Calculated properties

CaTa2O6 (space group P-31m); r²SCAN; bulk elastic modulus: 115 GPa
rhombohedral In3P6N13 (space group No. 160), (01-12) surface; r²SCAN (remark: may be polar); γ_surf: 1.82 J/m²
InTh3Te2 (space group Cmcm), (010) surface; r²SCAN (remark: on the first side of (010), next to Th); activation barrier E_a for dissociative adsorption of CH4(g) calculated with the r2SCAN functional: 1.32 eV; E_a(CH4* dissociation, r2SCAN): 1.44 eV; E_TS for CH4 dissociation in r2SCAN: 1.32 eV; r2SCAN dissociative adsorption energy of CH4 (adjacent fragments): 0.42 eV
GdAg24InAl6F48 (space group P1); HSE; calculated minimum direct energy gap: 2.82 eV
hexagonal Ti2TaB6 (space group No. 191), dilute solid solution of copper; r²SCAN; dilute heat of solution of Cu: 1.29 eV; dissolution energy of copper at saturation: 1.29 eV; change in supercell volume due to one Cu atom: -1.5 Å^3; change in heat of solution ΔH_sol on going from the elemental reference to saturation: 0.00 eV
monoclinic Li3Zr12O8N8 (space group No. 10), (0 0 1) surface, slab: large; RPBE; E_ads of H2O (RPBE): -0.60 eV
tetragonal Zn3BeO4 (space group No. 121); r²SCAN; G-modulus: 61 GPa; Young's modulus E: 164 GPa
tetragonal MoCrAl3Si (space group No. 99); r²SCAN; calculated E_g: 0.00 eV
cubic TiIrP (space group No. 216), (1 1 0) surface; r²SCAN; γ_surf: 2.04 J/m²
tetragonal MgZnSnO4 (space group No. 122), (1 1 0) surface; r²SCAN; γ_surf: 1.60 J/m²
trigonal La2WO6 (space group No. 150); r2SCAN+U; calculated minimum direct energy gap: 3.75 eV
triclinic Bi3SnTa3WO16 (space group No. 2); r²SCAN; mean atomic volume: 13.8 Å3/atom
orthorhombic Al2VO5 (space group No. 63); HSE; formation energy from the elements: -2.92 eV atom⁻¹
HgPt4Te3 (space group Pm); r2SCAN-L; ρ: 11.88 g/cm³; density of states at the Fermi level: 0.49 per eV per atom
tetragonal BaTh3RuS3 (space group No. 123); r2SCAN+rVV10; magnetic moment per atom: 0.00 Bohr magnetons per atom
orthorhombic Y7Rh2Te2 (space group No. 44); r²SCAN; formation energy from the elements: -0.96 eV atom⁻¹
orthorhombic TlTa2S4 (space group No. 26), (1 0 0) surface; r²SCAN; E_vac − E_F: 3.55 eV
La2Ce2O7 (space group Fd-3m); HSE; calculated minimum direct energy gap: 4.02 eV
orthorhombic KCo2O4 (space group No. 59); r2SCAN+U; ρ: 4.27 g/cm³
orthorhombic HfNiCu2 (space group No. 59), (2 0 1) surface, treated as non-magnetic; r²SCAN; E_vac − E_F: 4.33 eV
bixbyite Ga2O3, (1 1 1) surface; r²SCAN; γ_surf: 0.96 J/m²
orthorhombic PbMg2Zn7SnTeO16 (space group No. 20); r²SCAN; bulk elastic modulus: 151 GPa
orthorhombic CuI (space group No. 63); optB86b-vdW; ρ: 5.55 g/cm³; formation energy ΔE_cp relative to the most competing phases: 53 meV atom⁻¹ [lab value: CuI (marshite, γ, sphalerite type, F-43m): density = 5.68 g/cm³]
orthorhombic Ba2Al9 (space group No. 63); r²SCAN; magnetic moment per atom: 0.00 Bohr magnetons per atom
Hf5Nb4C6 (space group C2/m); r²SCAN; magnetic moment per atom: 0.00 Bohr magnetons per atom
Nb6Si2O11 (space group R-3m), (0001) surface; r²SCAN; γ_surf: 0.98 J/m²
Si5O4Se6 (space group I-4); HSE; calculated minimum direct energy gap: 3.69 eV; bandgap calculated with spin–orbit coupling (SOC): 3.66 eV
orthorhombic LiSr2Si3 (space group No. 70); r²SCAN; formation energy from the elements: -0.51 eV atom⁻¹
orthorhombic Mg3B2N4 (space group No. 68), (1 1 2) surface; r²SCAN; γ_surf: 0.86 J/m²
triclinic Ga7As3O18 (space group No. 2); r2SCAN+rVV10; magnetic moment per atom: 0.00 Bohr magnetons per atom
LuY2In3O9 (space group P63cm); HSE; formation energy from the elements: -2.66 eV atom⁻¹
hexagonal Ca2CuAsTe (space group No. 194); r2SCAN+rVV10; ρ: 4.78 g/cm³; formation energy ΔE_cp relative to the most competing phases: 29 meV atom⁻¹; crystal binding energy relative to isolated atoms: 4.14 eV atom⁻¹